substitutional C on the Si site near the interface of SiO2 on the polar faces of 4H-SiC, model 3, 1.6 Å into the 4H-SiC from interface 2, the C face, (000-1), of 4H-SiC against SiO2, at a site bonded to 4 C / DFT-HSE06 (remark: one site in one model; this method missed its lab check) / C-13 Fermi-contact coupling constant of the atom with the highest spin density, charge state -1 153.1 MHz